Computed values

Crystal; Symmetry; Theory; Result
K3AgF6; #14; DFT-r2SCAN; "other spins edge below the valence band top 0.98 eV; other spins edge above the conduction band bottom 4.44 eV"
NaBiMn2Cl8; #10; DFT-HSE06; sizes of the largest moments within atomic spheres (Mn) 4.48 μB